Calculated properties

Formula, System, Method, Remark, Ru-Al bond length (min) [Å], Length of the longest ruthenium–aluminum bond [Å], Length of the shortest ruthenium–ruthenium bond [Å], Maximum Ru–Ru bond length [Å], Shortest Ru–C_ads bond distance [Å], Longest Ru–C bond length to the adsorbate [Å]
bare RuAl(110) surface, "surface Ru atom (bonded to 6 Al and 4 Ru, and to 2 C of the adsorbate; 0.2 Å above the adsorbate-free surface's top heavy atom; one of 2 alike) beside intact adsorbed RuCp2, coverage 1.00 per nm²", r2SCAN+rVV10, "partly dissociated, with a bond stretched by over 18%; at best metastable, as a reacted form is lower", 2.54, 2.72, 2.93, 3.16, 2.16, 2.29